Calculated properties

K2LiCrCl6 (P-3m1) by r²SCAN+U+rVV10 shifted to the HSE06 gap → zero-frequency electronic refractive index 1.75, high-frequency dielectric constant 3.06, refractive index n (λ = 589 nm) 1.79, double refraction at long wavelengths 0.005, birefringence at 589 nm 0.005, Abbe number (νd) 29
EuBi(PO4)2 (I-4m2) by r²SCAN shifted to the HSE06 gap → zero-frequency electronic refractive index 1.84, high-frequency dielectric constant 3.37, refractive index n (λ = 589 nm) 1.89, double refraction at long wavelengths 0.106, birefringence at 589 nm 0.124, Abbe number (νd) 13
AgTcH2Cl8 (P-1) by r²SCAN+rVV10 shifted to the HSE06 gap → zero-frequency electronic refractive index 2.46, high-frequency dielectric constant 6.08, refractive index n (λ = 589 nm) 1.97, double refraction at long wavelengths 0.838, birefringence at 589 nm 0.613, direct-transition absorption onset at α = 1 × 10⁴ cm⁻¹ 1.05 eV
RaV(PO4)2 (C2/m) by r²SCAN+U shifted to the HSE06 gap → zero-frequency electronic refractive index 1.81, high-frequency dielectric constant 3.27, refractive index n (λ = 589 nm) 1.86, double refraction at long wavelengths 0.126, birefringence at 589 nm 0.156, Abbe number (νd) 22